Simulation summary

* ligand-exchange reaction Ni(CH2CHCH2)2(g) + SiH3N(CH3)2(g) → Ni(CH2CHCH2)(N(CH3)2)(g) + SiH3CH2CHCH2(g): ωB97X-D3(BJ) Ni-C distance (reacting bond in the first reactant) 1.97 Å, Ni-C Mayer bond order (reacting bond in the first reactant) 1.75, Hirshfeld charge on the Ni in the first reactant 0.10 e, Si-N distance (reacting bond in the second reactant) 1.72 Å, Si-N Mayer bond order (reacting bond in the second reactant) 1.11, Hirshfeld charge on the Si in the second reactant 0.34 e
* intermediate of the gas-phase silylation Ni(CH2CHCH2)Cp + Si2Cl6 → Ni(SiCl3)Cp + SiCl3CH2CHCH2, 2S+1 = 1, sole reacting bonds present: Ni–C (reactant side), Ni–Si (product side): ωB97X-D3(BJ) Ni-C distance (bond that the reaction breaks) 1.97 Å, Ni-C Mayer bond order (bond that the reaction breaks) 0.92, Si-Si distance (bond that the reaction breaks) 3.22 Å, Si-Si Mayer bond order (bond that the reaction breaks) 0.12, Ni-Si distance (bond that the reaction forms) 2.19 Å, Ni-Si Mayer bond order (bond that the reaction forms) 0.80
* intermediate of the gas-phase ligand exchange NiCp(NO) + AlCl3 → NiCl(NO) + AlCpCl2, on the singlet surface, new bonds made with the old ones still present: ωB97X-D3(BJ) (remark: spin-contaminated) Ni-C distance (bond that the reaction breaks) 2.34 Å, Ni-C Mayer bond order (bond that the reaction breaks) 0.49, Al-Cl distance (bond that the reaction breaks) 2.19 Å, Al-Cl Mayer bond order (bond that the reaction breaks) 0.81, Ni-Cl distance (bond that the reaction forms) 2.37 Å, Ni-Cl Mayer bond order (bond that the reaction forms) 0.44
* the transition state of the gas-phase protolysis Ni(CH2CHCH2)Cp + CH3C(O)OH → Ni(CH3C(O)O)Cp + CH3CHCH2, triplet path: ωB97X-D3(BJ) Ni-C distance (breaking bond) 2.12 Å, Ni-C Mayer bond order (breaking bond) 1.19, H-O distance (breaking bond) 1.21 Å, H-O Mayer bond order (breaking bond) 0.49, Ni-O distance (forming bond) 2.06 Å, Ni-O Mayer bond order (forming bond) 0.42